When SrCa$_3$Ge$_4$ [Cm] (uniaxial [100] strain of +2%, laterally clamped) is calculated with OFR2, the computed E$_{gap}$ is 0.0 eV.